Computed values

Within r2SCAN meta-GGA, Sn impurity at the Σ9 (114)[1-10] symmetric tilt grain boundary in face-centered cubic Rh (solute on the roomiest Rh site, 1.23 nm² of boundary per solute atom) (remark: this method missed its lab check) is found to have a ΔE_seg (bulk Rh substitutional reference, negative = exothermic segregation) of -0.64 eV. Within r2SCAN meta-GGA, copper at the coincidence-lattice interface between the (111) face of Rh and the (001) face of TiN (solute replacing the most compressed Rh atom, one per 1.00 nm², 16:11 surface-cell coincidence, 4.3° rotation, strain on TiN 2.4% and -0.8%) (remark: not checked against measurements; an idealized interface, with no sites tried inside the TiN) is found to have a ΔE_seg (bulk Rh substitutional reference, negative = exothermic segregation) of -0.22 eV.